HfO2 (space group Pca2_1), N-Y pair (NO–YHf), charge +1, at a 3-fold site of O, C1 symmetry; RPBE at r²SCAN's lattice; nitrogen–oxygen bond distance in the defect center 1.391 Å